Calculations on bismuth at the germanium position (Bi_Ge) in monoclinic BaZrGeO₅ in C2/c (1 of 4 replaced) with r2SCANh yield a calculated widest gap near the Fermi level of 2.489 eV, a calculated gap between filled and empty levels of 1.289 eV, a net spin moment of the cell of 1 μB and a largest spin moment on one atom of 0.242 μB.
Calculations on rhombohedral VMo₂C₂ in R3̄m with DFT (r2SCAN) yield a density of states within about 0.2 eV of the Fermi level of 0.526 states/eV per atom.
With hybrid DFT (HSE06), we obtain for neutral oxygen in an interstitial position (Oᵢ) in monoclinic AgAl in C2/m (24-atom supercell) a density of states within about 0.4 eV of the Fermi level of 0.214 states/eV per atom.
With DFT (PBEsol), we obtain for trigonal GaSiO₃ in P3̄1m an elastic Debye temperature of 618.5 K.